Calculated properties

Al,Ce-codoped polar orthorhombic (Pca2_1) HfO2 with Al on 6.25% and Ce on 3.12% of the cation sites and compensating vacancies on 1.56% of the O sites, σ = 0, Hf29Al2CeO63 SQS (one configuration), homogeneous P reversal through Pbcm, O anions traversing the metal planes; HSE06 on r²SCAN+rVV10 geometries (remark: not checked against measurements; includes an atom's hop to another site); barrier height for polarization switching: 193.6 meV per formula unit